Within LDA, FePdPb4 (I422) is found to have a mean density of states in a window of roughly ±0.4 eV centred on EF of 0.758 states/eV per atom, a spin polarisation in the vicinity of the Fermi level of -40.76 % and a largest single-site spin moment (m_max) of 2.534 μB.
Within GGA-PBEsol, a neutral Si vacancy (site 4 of 7) in Ta2W2GeSi7 (Cm) (36-atom cell) is found to have a mean density of states in a window of roughly ±0.4 eV centred on EF of 0.278 states/eV per atom.